HSE06 + SOC predicts that conduction electrons in RbLiCrO₄ in #159 (remark: The electrons are so heavy that they may hop rather than move in bands, which the calculation assumes) has a Seebeck coefficient at 300 K (doping 1e+18 per cm³) of -803 μV/K, a Seebeck coefficient at 300 K (doping 1e+19 per cm³) of -605 μV/K, a Seebeck coefficient at 300 K (doping 1e+20 per cm³) of -406 μV/K and a Seebeck coefficient at 300 K (doping 1e+21 per cm³) of -207 μV/K. HSE06 + SOC gives conduction electrons in rock-salt rubidium iodide in #225 a Seebeck coefficient at 300 K (doping 1e+18 per cm³) of -353 μV/K, a Seebeck coefficient at 300 K (doping 1e+19 per cm³) of -168 μV/K and a Seebeck coefficient at 300 K (doping 1e+20 per cm³) of -47 μV/K. r2SCAN + SOC gives conduction electrons in Ag₂HgSiTe₄ in #121 (remark: The undoped crystal's own electrons and holes change the coefficient by 10 μV/K or more up to 10¹⁹ per cm³ at 600 K and up to 10¹⁹ at 900 K, and the second set's often at heavier doping and lower temperature too. Those values hang on the gap, and on giving electrons and holes the same relaxation time. r2SCAN usually makes a gap too narrow. HSE06 gives these bands a gap of 0.48 eV) a Seebeck coefficient at 300 K (doping 1e+18 per cm³) of -135 μV/K, a Seebeck coefficient at 300 K (doping 1e+19 per cm³) of -113 μV/K and a Seebeck coefficient at 300 K (doping 1e+20 per cm³) of -53 μV/K. HSE06 + SOC gives conduction electrons in AgMgGaTe₃ in #8 a Seebeck coefficient at 300 K (doping 1e+18 per cm³) of -334 μV/K, a Seebeck coefficient at 300 K (doping 1e+19 per cm³) of -187 μV/K, a Seebeck coefficient at 300 K (doping 1e+20 per cm³) of -80 μV/K and a Seebeck coefficient at 300 K (doping 1e+21 per cm³) of -22 μV/K. r2SCAN + SOC gives electrons in Sc4Ti3O12 in P1 a Seebeck coefficient at 300 K (doping 1e+18 per cm³) of -672 μV/K, a Seebeck coefficient at 300 K (doping 1e+19 per cm³) of -475 μV/K, a Seebeck coefficient at 300 K (doping 1e+20 per cm³) of -281 μV/K and a Seebeck coefficient at 300 K (doping 1e+21 per cm³) of -110 μV/K. HSE06 + SOC gives mobile holes (h⁺) in Sr₅Ta₄O₁₅ in #164 a Seebeck coefficient at 300 K (doping 1e+18 per cm³) of 573 μV/K, a Seebeck coefficient at 300 K (doping 1e+19 per cm³) of 376 μV/K, a Seebeck coefficient at 300 K (doping 1e+20 per cm³) of 185 μV/K and a Seebeck coefficient at 300 K (doping 1e+21 per cm³) of 44 μV/K. r2SCAN + SOC predicts that conduction electrons in Ba₅Hf₄S₁₃ in #139 (remark: The undoped crystal's own electrons and holes change the coefficient by 10 μV/K or more up to 10¹⁸ per cm³ at 900 K, and the second set's often at heavier doping and lower temperature too. Those values hang on the gap, and on giving electrons and holes the same relaxation time. r2SCAN usually makes a gap too narrow. HSE06 gives these bands a gap of 1.37 eV) has a Seebeck coefficient at 300 K (doping 1e+18 per cm³) of -418 μV/K, a Seebeck coefficient at 300 K (doping 1e+19 per cm³) of -222 μV/K and a Seebeck coefficient at 300 K (doping 1e+20 per cm³) of -55 μV/K. r2SCAN + SOC gives conduction electrons in titanium orthosilicate (TiSiO₄) in #216 a Seebeck coefficient at 300 K (doping 1e+18 per cm³) of -754 μV/K, a Seebeck coefficient at 300 K (doping 1e+19 per cm³) of -556 μV/K, a Seebeck coefficient at 300 K (doping 1e+20 per cm³) of -358 μV/K and a Seebeck coefficient at 300 K (doping 1e+21 per cm³) of -171 μV/K. HSE06 + SOC gives conduction electrons in barium phosphinate (Ba(H₂PO₂)₂) in #68 a Seebeck coefficient at 300 K (doping 1e+18 per cm³) of -460 μV/K, a Seebeck coefficient at 300 K (doping 1e+19 per cm³) of -266 μV/K, a Seebeck coefficient at 300 K (doping 1e+20 per cm³) of -102 μV/K and a Seebeck coefficient at 300 K (doping 1e+21 per cm³) of -39 μV/K. r2SCAN + SOC predicts that conduction electrons in HfNi₃ in #166 (remark: The undoped crystal's own electrons and holes change the coefficient by 10 μV/K or more up to 10²¹ per cm³ at 300 K, up to 10²¹ at 600 K and up to 10²¹ at 900 K, and the second set's often at heavier doping and lower temperature too. Those values hang on the overlap, and on giving electrons and holes the same relaxation time. HSE06 gives these bands no gap) has a Seebeck coefficient at 300 K (doping 1e+18 per cm³) of -18 μV/K, a Seebeck coefficient at 300 K (doping 1e+19 per cm³) of -18 μV/K, a Seebeck coefficient at 300 K (doping 1e+20 per cm³) of -18 μV/K and a Seebeck coefficient at 300 K (doping 1e+21 per cm³) of -16 μV/K. r2SCAN + SOC predicts that electrons in Ag2Ga2Se3S in C2 has a Seebeck coefficient at 300 K (doping 1e+18 per cm³) of -233 μV/K, a Seebeck coefficient at 300 K (doping 1e+19 per cm³) of -83 μV/K and a Seebeck coefficient at 300 K (doping 1e+20 per cm³) of -23 μV/K. r2SCAN + SOC predicts that mobile holes (h⁺) in Zn₃In₂S₆ in #156 (remark: The undoped crystal's own electrons and holes change the coefficient by 10 μV/K or more up to 10¹⁹ per cm³ at 600 K and up to 10¹⁹ at 900 K, and the second set's often at heavier doping and lower temperature too. Those values, of which some even have their sign reversed, hang on the gap, and on giving electrons and holes the same relaxation time. r2SCAN usually makes a gap too narrow. HSE06 gives these bands a gap of 0.74 eV) has a Seebeck coefficient at 300 K (doping 1e+18 per cm³) of 528 μV/K, a Seebeck coefficient at 300 K (doping 1e+19 per cm³) of 335 μV/K, a Seebeck coefficient at 300 K (doping 1e+20 per cm³) of 148 μV/K and a Seebeck coefficient at 300 K (doping 1e+21 per cm³) of 11 μV/K.